- amorphous In-Zn oxide (In:Zn = 1:2), O atom (bonded to 2 In and 2 Zn; to 3 In and 2 Zn without the defect; 3.41 Å from the defect) at an O vacancy (charge +2; the missing O was bonded to 4 In; nearest metals In at 2.4 Å, In at 2.4 Å, In at 2.5 Å, In at 2.7 Å and Zn at 3.0 Å): LAK on r2SCAN geometries (remark: such values missed their lab check; a learned potential made the glass; the structure isn't a minimum in HSE06) quadrupole coupling C_Q of ¹⁷O -1.51 MHz
- amorphous phase of In-Ga-Zn-O with 2:1:2 cation stoichiometry, O atom (bonded to 1 Ga and 2 Zn at 1.80 to 2.01 Å), melt-quench model no. 3, without defects: r2SCAN with semicore states (remark: such values missed their lab check; a learned potential made the glass; the sign means little, as η is near 1) quadrupole coupling C_Q of ¹⁷O 3.22 MHz
- amorphous In2O3, O atom (bonded to 4 In; 3.69 Å from the defect) at interstitial H (charge +1; as a hydroxyl; nearest metals In at 2.5 Å, In at 2.5 Å, In at 2.7 Å, In at 2.8 Å and In at 2.9 Å): LAK on r2SCAN geometries (remark: such values missed their lab check; a learned potential made the glass) quadrupole coupling C_Q of ¹⁷O 1.27 MHz
- reduced-density amorphous InGaZnO₄ (ρ = 5.53 g cm⁻³), O atom (bonded to 1 In, 1 Ga and 1 Zn; 3.37 Å from the defect) at interstitial H (charge +1; as a hydroxyl; nearest metals Ga at 2.3 Å, In at 2.8 Å, In at 2.9 Å, In at 3.2 Å and In at 3.3 Å): HSE06 on r2SCAN geometries (remark: such values missed their lab check; a learned potential made the glass) quadrupole coupling C_Q of ¹⁷O 4.46 MHz
- amorphous phase of In-Ga-Zn-O with 5:1:3 cation stoichiometry, O atom (bonded to 3 In and 1 Zn; 2.77 Å from the defect) at an O vacancy holding one H (charge +1; as H on metal; the missing O was bonded to 3 In and 1 Zn; nearest metals In at 2.0 Å, In at 2.2 Å, Zn at 2.2 Å, In at 2.7 Å and In at 3.5 Å): HSE06 on r2SCAN geometries (remark: such values missed their lab check; a learned potential made the glass) quadrupole coupling C_Q of ¹⁷O -3.01 MHz
- amorphous In-Zn-O with In:Zn = 1:3, O atom (bonded to 2 In and 1 Zn; to 2 In and 2 Zn without the defect; 1.67 Å from the defect) at interstitial H (charge +1; as a hydroxyl; nearest metals Zn at 2.4 Å, Zn at 2.5 Å, Zn at 2.6 Å, In at 2.7 Å and Zn at 2.8 Å): LAK on r2SCAN geometries (remark: such values missed their lab check; a learned potential made the glass; includes a lasting rearrangement of the glass) quadrupole coupling C_Q of ¹⁷O -2.97 MHz
- amorphous In-Zn-O with In:Zn = 1:1, O atom (bonded to 3 In and 1 Zn at 2.02 to 2.20 Å), melt-quench model no. 4, without defects: LAK on r2SCAN geometries (remark: such values missed their lab check; a learned potential made the glass) quadrupole coupling C_Q of ¹⁷O -1.22 MHz
- amorphous phase of In-Ga-Zn-O with 3:2:1 cation stoichiometry, O atom (bonded to 2 In and 1 Ga; to 2 In, 1 Ga and 1 Zn without the defect; 2.67 Å from the defect) at an O vacancy (charge 0; the missing O was bonded to 2 In and 1 Zn; nearest metals In at 1.6 Å, In at 2.3 Å, Ga at 2.8 Å, Zn at 2.9 Å and Ga at 3.4 Å): LAK on r2SCAN geometries (remark: such values missed their lab check; a learned potential made the glass; the sign means little, as η is near 1) quadrupole coupling C_Q of ¹⁷O 3.72 MHz
- amorphous phase of In-Ga-Zn-O with 3:1:2 cation stoichiometry, O atom (bonded to 1 In, 1 Ga and 1 Zn; 2.77 Å from the defect) at interstitial H (charge +1; as a hydroxyl; nearest metals In at 2.5 Å, Zn at 2.5 Å, Zn at 2.5 Å, Ga at 2.7 Å and Ga at 3.0 Å): HSE06 on r2SCAN geometries (remark: such values missed their lab check; a learned potential made the glass) quadrupole coupling C_Q of ¹⁷O 6.61 MHz
- amorphous phase of In-Ga-Zn-O with 1:1:2 cation stoichiometry, O atom (of a hydroxyl; neighbours Ga at 1.85 Å (which has 4 O), In at 2.36 Å (4 O), In at 2.44 Å (5 O); H at 0.984 Å; 0.98 Å from the defect) at interstitial H (charge -1; as a hydroxyl; nearest metals Ga at 2.4 Å, In at 2.7 Å, In at 2.8 Å, Zn at 3.0 Å and In at 3.0 Å): r2SCAN meta-GGA (remark: such values missed their lab check; a learned potential made the glass; it may ionize in a larger cell; metals trap two of the electrons, and in HSE06 such forms are almost never as stable as charge +1; includes a lasting rearrangement of the glass) quadrupole coupling C_Q of ¹⁷O -5.53 MHz, field-gradient asymmetry η 0.55
- amorphous In-Ga oxide (In:Ga = 1:1), O atom (bonded to 3 In and 1 Ga; 2.89 Å from the defect) at an O vacancy holding one H (charge +1; as H on metal; the missing O was bonded to 4 In; nearest metals In at 2.2 Å, In at 2.3 Å, In at 2.4 Å, In at 2.5 Å and In at 3.7 Å): r2SCAN meta-GGA (remark: such values missed their lab check; a learned potential made the glass) quadrupole coupling C_Q of ¹⁷O 2.69 MHz, field-gradient asymmetry η 0.51
- amorphous In-Ga-Zn oxide (In:Ga:Zn = 10:1:1), O atom (bonded to 4 In; 2.76 Å from the defect) at an O vacancy holding two H (charge +2; as one H on metal and a hydroxyl; the missing O was bonded to 4 In; nearest metals In at 2.1 Å, In at 2.2 Å, In at 2.3 Å, In at 2.3 Å and In at 3.4 Å): r2SCAN meta-GGA (remark: such values missed their lab check; a learned potential made the glass) quadrupole coupling C_Q of ¹⁷O -2.84 MHz, field-gradient asymmetry η 0.46
- amorphous phase of In-Ga-Zn-O with 2:1:1 cation stoichiometry, O atom (bonded to 4 In; 3.72 Å from the defect) at interstitial H (charge -1; as a hydroxyl; nearest metals In at 2.5 Å, In at 2.7 Å, Zn at 2.8 Å, Zn at 2.8 Å and In at 2.9 Å): LAK on r2SCAN geometries (remark: such values missed their lab check; a learned potential made the glass; the structure isn't a minimum in HSE06; metals trap two of the electrons, and in HSE06 such forms are almost never as stable as charge +1; includes a lasting rearrangement of the glass) quadrupole coupling C_Q of ¹⁷O -2.59 MHz
- amorphous-phase Ga₂O₃, O atom (bonded to 3 Ga at 1.85 to 1.95 Å), melt-quench model no. 4, without defects: LAK on r2SCAN geometries (remark: such values missed their lab check; a learned potential made the glass) quadrupole coupling C_Q of ¹⁷O 4.42 MHz
- amorphous In-Ga-O with In:Ga = 1:2, O atom (bonded to 2 In and 2 Ga; 3.03 Å from the defect) at an O vacancy (charge 0; the missing O was bonded to 2 In and 2 Ga; nearest metals Ga at 1.8 Å, In at 1.8 Å, Ga at 2.2 Å, In at 2.8 Å and Ga at 3.5 Å): HSE06 on r2SCAN geometries (remark: such values missed their lab check; a learned potential made the glass; includes a lasting rearrangement of the glass) quadrupole coupling C_Q of ¹⁷O -3.62 MHz
- amorphous phase of In-Ga-Zn-O with 4:2:3 cation stoichiometry, O atom (bonded to 1 In, 1 Ga and 1 Zn at 1.85 to 2.15 Å), melt-quench model no. 6, without defects: r2SCAN with semicore states (remark: such values missed their lab check; a learned potential made the glass) quadrupole coupling C_Q of ¹⁷O 3.79 MHz
- amorphous In-Zn-O with In:Zn = 1:5, O atom (bonded to 1 In and 3 Zn; 2.98 Å from the defect) at an O vacancy (charge +2; the missing O was bonded to 4 Zn; nearest metals Zn at 1.9 Å, Zn at 2.0 Å, Zn at 2.1 Å, Zn at 2.5 Å and Zn at 2.9 Å): HSE06 on r2SCAN geometries (remark: such values missed their lab check; a learned potential made the glass) quadrupole coupling C_Q of ¹⁷O -2.07 MHz
- amorphous Ga-Zn oxide (Ga:Zn = 1:1), O atom (bonded to 2 Ga and 1 Zn at 1.85 to 1.96 Å), defect-free, quenched sample 2: HSE06 on r2SCAN geometries (remark: such values missed their lab check; a learned potential made the glass) quadrupole coupling C_Q of ¹⁷O 4.85 MHz
- amorphous phase of In-Ga-Zn-O with 3:1:1 cation stoichiometry, O atom (bonded to 3 In and 1 Ga; 3.57 Å from the defect) at interstitial H (charge -1; as H on metal; nearest metals In at 1.8 Å, In at 2.2 Å, Ga at 2.6 Å, In at 2.8 Å and In at 3.4 Å): HSE06 on r2SCAN geometries (remark: such values missed their lab check; a learned potential made the glass; usually not the lowest form at this charge; includes a lasting rearrangement of the glass) quadrupole coupling C_Q of ¹⁷O -2.38 MHz